First-principles data

[r2SCAN+rVV10] Ag2Mg7GeTe10 (P2): density = 4.40 g/cm³, atomization energy per atom = 3.09 eV/atom
[r2SCAN] PbGd8O13 (C2/m): density = 8.51 g/cm³, energy relative to the most stable decomposition products = 42 meV atom⁻¹, atomization energy per atom = 6.72 eV/atom
[r2SCAN+rVV10] CuAl5Te8 (No. 6), no spin: density = 4.77 g/cm³, atomization energy per atom = 3.53 eV/atom
[r2SCAN+rVV10] TiTaCo2SiP (P-4m2): density = 8.11 g/cm³, atomization energy per atom = 6.05 eV/atom
[r2SCAN] W3Si8N14 (No. 187): density = 6.03 g/cm³, energy relative to the most stable decomposition products = 73 meV atom⁻¹, atomization energy per atom = 6.19 eV/atom
[r2SCAN] Ta2WC3 (No. 194): density = 14.89 g/cm³, energy relative to the most stable decomposition products = 106 meV atom⁻¹, atomization energy per atom = 8.20 eV/atom, density of states at the Fermi energy = 0.24 per eV per atom
[r2SCAN] Co3NiPt5 (Imm2): density = 16.45 g/cm³, energy relative to the most stable decomposition products = 15 meV atom⁻¹, atomization energy per atom = 5.38 eV/atom, density of states at the Fermi energy = 0.68 per eV per atom
[r2SCAN] Y2BeAl2O7 (No. 113): density = 4.24 g/cm³, energy relative to the most stable decomposition products = 92 meV atom⁻¹, atomization energy per atom = 6.70 eV/atom
[r2SCAN+U] Co2Ti3O8 (No. 166): density = 4.41 g/cm³, energy relative to the most stable decomposition products = 103 meV atom⁻¹
[r2SCAN+rVV10] BiAsTe3 (Fdd2): density = 6.57 g/cm³, energy relative to the most stable decomposition products = 20 meV atom⁻¹, atomization energy per atom = 2.74 eV/atom
[r2SCAN] Ti6V7C12 (R-3): density = 5.37 g/cm³, energy relative to the most stable decomposition products = 64 meV atom⁻¹, atomization energy per atom = 6.83 eV/atom, density of states at the Fermi energy = 0.36 per eV per atom
[r2SCAN] Ni2Pt3Si3 (No. 55): density = 12.01 g/cm³, energy relative to the most stable decomposition products = 225 meV atom⁻¹, atomization energy per atom = 5.48 eV/atom, density of states at the Fermi energy = 0.39 per eV per atom